At the SevenNet-0 (machine-learned potential) level, HgAgO (F-43m) shows a formation enthalpy of 0.09 eV atom⁻¹. At the DFT (PBEsol) level, TaNbSe₅ (I4mm) shows a formation enthalpy of -0.22 eV atom⁻¹. According to DFT (PBEsol), IrNi7Ge2Si6 (Pm) (remark: doubtful: it includes the strain energy of another functional's geometry) has a formation enthalpy of -0.54 eV atom⁻¹. At the PBE+D3(BJ) level, TaSSe (P6₃mc) shows a formation enthalpy of -1.00 eV atom⁻¹. At the DFT-LDA level, PbSiGe₂ (P3m1) (remark: doubtful: it includes the strain energy of another functional's geometry) shows a formation enthalpy of 0.28 eV atom⁻¹. At the WC level, inverse perovskite Sr₃SnO shows a formation enthalpy of -1.75 eV atom⁻¹. According to DFT-LDA, Pb₄S₃Te (R-3m) (remark: doubtful: it includes the strain energy of another functional's geometry) has a formation enthalpy of -0.52 eV atom⁻¹. According to AM05, HfVN₂ (P-3m1) (remark: doubtful: it includes the strain energy of another functional's geometry) has a formation enthalpy of -1.15 eV atom⁻¹.